Simulation summary

MACE-MPA-0 (machine-learned potential) predicts that C2Mn4PSe (space group P-6m2) has a lowest optical phonon at the zone centre (negative if imaginary) of 69.96 cm⁻¹. rVV10 gives C4H8N2Te4 (space group C2/m) a lowest optical phonon at the zone centre (negative if imaginary) of 25.38 cm⁻¹. rVV10 predicts that C32H34N2O2S2 (space group P-1) (at 3 GPa) has a lowest optical phonon at the zone centre (negative if imaginary) of 50.65 cm⁻¹. PBEsol predicts that Co2S2SeSn (space group C2/m) has a lowest optical phonon at the zone centre (negative if imaginary) of -40.52 cm⁻¹. PET-OMat-S (machine-learned potential) gives ZrRh8 (space group I4/mmm) a lowest optical phonon at the zone centre (negative if imaginary) of 111.7 cm⁻¹. HSE06 predicts that Cu2NiSn (space group P4/mmm) (-3% uniaxial strain along [110]) has a lowest optical phonon at the zone centre (negative if imaginary) of 116.1 cm⁻¹. MACE-MPA-0 (machine-learned potential) predicts that Nb4O5 (space group I4/m) has a lowest optical phonon at the zone centre (negative if imaginary) of 77.54 cm⁻¹. PBEsol gives InGeP (space group Cm) a lowest optical phonon at the zone centre (negative if imaginary) of 47.06 cm⁻¹.